First-principles data

Task: estimate the r2SCAN+rVV10 result for copper gold telluride (CuAuTe4) [P2/c, No. 13].
Answer: mean Bader basin volume (Cu) 15.3 Å³, mean Bader basin volume (Au) 23.7 Å³ and mean Bader basin volume (Te) 30.3 Å³

Task: estimate the r2SCAN+rVV10 result for C13H12AgN3S2 [P-1, No. 2].
Answer: mean Bader basin volume (Ag) 21.3 Å³, mean Bader basin volume (C) 9.9 Å³, mean Bader basin volume (N) 16.8 Å³, mean Bader basin volume (H) 6.1 Å³ and mean Bader basin volume (S) 26.1 Å³

Task: estimate the r2SCAN+rVV10 result for CsYbCl3 [Pm-3m].
Answer: mean Bader basin volume (Cs) 39.1 Å³, mean Bader basin volume (Yb) 15.6 Å³ and mean Bader basin volume (Cl) 33.1 Å³

Task: estimate the DFT-r2SCAN result for intermetallic NbNiGa [F-43m, No. 216].
Answer: mean Bader basin volume (Nb) 14.9 Å³, mean Bader basin volume (Ni) 15.5 Å³ and mean Bader basin volume (Ga) 16.2 Å³

Task: estimate the DFT-r2SCAN result for intermetallic Sr3Zn2Ga [P4/mmm, No. 123].
Answer: mean Bader basin volume (Sr) 21.7 Å³, mean Bader basin volume (Zn) 36.3 Å³ and mean Bader basin volume (Ga) 38.0 Å³

Task: estimate the DFT-r2SCAN result for AcPtGeO6 [P312].
Answer: mean Bader basin volume (Pt) 12.0 Å³, mean Bader basin volume (Ac) 22.6 Å³, mean Bader basin volume (Ge) 6.2 Å³ and mean Bader basin volume (O) 13.8 Å³

Task: estimate the DFT-r2SCAN result for intermetallic YRhAl4 [Cmcm, No. 63].
Answer: mean Bader basin volume (Y) 16.1 Å³, mean Bader basin volume (Rh) 33.4 Å³ and mean Bader basin volume (Al) 14.6 Å³

Q: What does DFT-r2SCAN give for intermetallic Ti3VZn4 [Pmmm, No. 47]?
A: The mean Bader basin volume (Ti) is 12.0 Å³, the mean Bader basin volume (V) is 13.3 Å³ and the mean Bader basin volume (Zn) is 17.7 Å³.

Q: What does DFT-r2SCAN give for CaNiGeN [P4/nmm]?
A: The mean Bader basin volume (Ca) is 12.4 Å³, the mean Bader basin volume (Ni) is 13.6 Å³, the mean Bader basin volume (Ge) is 15.9 Å³ and the mean Bader basin volume (N) is 17.0 Å³.

Q: What does r2SCAN+U+rVV10 give for Na2Co(H2P2O7)2·4H2O [P21/m, No. 11]?
A: The mean Bader basin volume (Na) is 8.6 Å³, the mean Bader basin volume (Co) is 9.2 Å³, the mean Bader basin volume (H) is 1.7 Å³, the mean Bader basin volume (P) is 2.9 Å³ and the mean Bader basin volume (O) is 17.1 Å³.

Task: estimate the r2SCAN+U result for sodium copper zirconium fluoride (NaCuZr2F11) [P-1, No. 2].
Answer: mean Bader basin volume (Na) 8.3 Å³, mean Bader basin volume (Cu) 9.2 Å³, mean Bader basin volume (Zr) 9.5 Å³ and mean Bader basin volume (F) 15.5 Å³

Task: estimate the r2SCAN+U result for sodium iron oxide (Na4FeO4) [P-1, No. 2].
Answer: mean Bader basin volume (Na) 8.7 Å³, mean Bader basin volume (Fe) 9.6 Å³ and mean Bader basin volume (O) 18.6 Å³

Q: What does DFT-r2SCAN give for CsAc2F7 [Cmmm]?
A: The mean Bader basin volume (Cs) is 39.3 Å³, the mean Bader basin volume (Ac) is 22.1 Å³ and the mean Bader basin volume (F) is 18.7 Å³.

Q: What does DFT-r2SCAN give for sodium thulium yttrium oxide (Na3Tm2YO6) [C2/m, No. 12]?
A: The mean Bader basin volume (Na) is 8.4 Å³, the mean Bader basin volume (Tm) is 12.3 Å³, the mean Bader basin volume (Y) is 12.4 Å³ and the mean Bader basin volume (O) is 16.4 Å³.

Task: estimate the r2SCAN+U result for magnesium manganese niobium oxide (MgMn6Nb4O18) [P3, No. 143].
Answer: mean Bader basin volume (Mg) 4.7 Å³, mean Bader basin volume (Mn) 9.3 Å³, mean Bader basin volume (Nb) 9.4 Å³ and mean Bader basin volume (O) 13.5 Å³

Task: estimate the DFT-r2SCAN result for BaNb2F12 [P1].
Answer: mean Bader basin volume (Ba) 24.1 Å³, mean Bader basin volume (Nb) 8.6 Å³ and mean Bader basin volume (F) 15.4 Å³

Q: What does r2SCAN+rVV10 give for ScHCl2 [P63/mmc]?
A: The mean Bader basin volume (Sc) is 9.3 Å³, the mean Bader basin volume (H) is 6.0 Å³ and the mean Bader basin volume (Cl) is 25.8 Å³.

Task: estimate the r2SCAN+rVV10 result for Y8Ge3BiTe4 [R-3m, No. 166].
Answer: mean Bader basin volume (Y) 16.8 Å³, mean Bader basin volume (Ge) 36.4 Å³, mean Bader basin volume (Bi) 41.2 Å³ and mean Bader basin volume (Te) 41.4 Å³

Task: estimate the r2SCAN+U+rVV10 result for cesium sodium manganese bromide (CsNaMn2Br6) [C2/c, No. 15].
Answer: mean Bader basin volume (Cs) 38.6 Å³, mean Bader basin volume (Na) 9.9 Å³, mean Bader basin volume (Mn) 15.2 Å³ and mean Bader basin volume (Br) 42.9 Å³

Task: estimate the DFT-r2SCAN result for Ba2Pd6GaAs [R-3m].
Answer: mean Bader basin volume (Ba) 26.9 Å³, mean Bader basin volume (Pd) 22.0 Å³, mean Bader basin volume (Ga) 15.2 Å³ and mean Bader basin volume (As) 18.3 Å³

Q: What does DFT-r2SCAN give for intermetallic SrCa2Ga3 [Cmmm, No. 65]?
A: The mean Bader basin volume (Sr) is 20.0 Å³, the mean Bader basin volume (Ca) is 15.2 Å³ and the mean Bader basin volume (Ga) is 35.0 Å³.

Q: What does r2SCAN+U+rVV10 give for potassium cobalt manganese chloride (KCoMnCl5) [C2/c, No. 15]?
A: The mean Bader basin volume (K) is 21.2 Å³, the mean Bader basin volume (Co) is 13.0 Å³, the mean Bader basin volume (Mn) is 11.5 Å³ and the mean Bader basin volume (Cl) is 31.6 Å³.

Task: estimate the DFT-r2SCAN result for YPd2Cu2Ag [Imm2].
Answer: mean Bader basin volume (Y) 14.3 Å³, mean Bader basin volume (Pd) 18.2 Å³, mean Bader basin volume (Cu) 13.5 Å³ and mean Bader basin volume (Ag) 19.1 Å³

Q: What does DFT-r2SCAN give for vanadium chromium germanide (V2Cr3Ge) [P63/mmc, No. 194]?
A: The mean Bader basin volume (V) is 11.3 Å³, the mean Bader basin volume (Cr) is 12.3 Å³ and the mean Bader basin volume (Ge) is 16.4 Å³.

Task: estimate the DFT-r2SCAN result for RuRh6Pt5 [Immm].
Answer: mean Bader basin volume (Ru) 13.2 Å³, mean Bader basin volume (Rh) 13.5 Å³ and mean Bader basin volume (Pt) 15.6 Å³

Q: What does DFT-r2SCAN give for intermetallic Y3CuAu2 [P-3m1, No. 164]?
A: The mean Bader basin volume (Y) is 16.0 Å³, the mean Bader basin volume (Cu) is 23.9 Å³ and the mean Bader basin volume (Au) is 31.3 Å³.

Task: estimate the DFT-r2SCAN result for lanthanum iridium silver arsenide (La2Ir3AgAs4) [P-4m2, No. 115].
Answer: mean Bader basin volume (La) 20.9 Å³, mean Bader basin volume (Ir) 21.3 Å³, mean Bader basin volume (Ag) 17.5 Å³ and mean Bader basin volume (As) 17.6 Å³

Q: What does r2SCAN+rVV10 give for intermetallic CsTlPbBi2 [I-4m2, No. 119]?
A: The mean Bader basin volume (Cs) is 40.2 Å³, the mean Bader basin volume (Tl) is 34.6 Å³, the mean Bader basin volume (Pb) is 35.9 Å³ and the mean Bader basin volume (Bi) is 42.4 Å³.

Q: What does r2SCAN+rVV10 give for C18H10Cl8CuF4N2S2 [P-1, No. 2]?
A: The mean Bader basin volume (F) is 15.4 Å³.

Q: What does DFT-r2SCAN give for magnesium protactinium uranium oxide (MgPaUO6) [P-31c, No. 163]?
A: The mean Bader basin volume (Mg) is 4.7 Å³, the mean Bader basin volume (Pa) is 15.9 Å³, the mean Bader basin volume (U) is 15.3 Å³ and the mean Bader basin volume (O) is 14.3 Å³.

Task: estimate the DFT-r2SCAN result for Ir2Ga13 [P-1].
Answer: mean Bader basin volume (Ir) 22.1 Å³ and mean Bader basin volume (Ga) 16.8 Å³

Q: What does DFT-r2SCAN give for calcium iron boride (CaFeB4) [Pbam, No. 55]?
A: The mean Bader basin volume (Ca) is 10.5 Å³, the mean Bader basin volume (Fe) is 9.8 Å³ and the mean Bader basin volume (B) is 9.0 Å³.